compound  method  remark  result
HfO₂ (011) [Pbca]/rhombohedral CaCO₃ (101̄1) stack  r²SCAN+rVV10 with HSE06 band edges  -  Ev(HfO₂) - Ev(CaCO₃) -0.05 eV; Ec(HfO₂) - Ec(CaCO₃) -1.17 eV
tetragonal InGaP₂ (100) [zincblende (110)]/zircon-type TaBO₄ (100) stack  r²SCAN+rVV10 with HSE06 band edges  -  Ev(InGaP₂) - Ev(TaBO₄) 3.21 eV; Ec(InGaP₂) - Ec(TaBO₄) -0.30 eV
cubic ZnTe (110)/cubic CaO (100) stack  r²SCAN+rVV10 with HSE06 band edges  -  Ev(ZnTe) - Ev(CaO) 1.74 eV; Ec(ZnTe) - Ec(CaO) -1.54 eV
chalcopyrite MgGeP₂ (001)/cubic Ge (100) stack  r²SCAN+rVV10  this method missed its lab check  Ev(MgGeP₂) - Ev(Ge) -0.91 eV; Ec(MgGeP₂) - Ec(Ge) 0.41 eV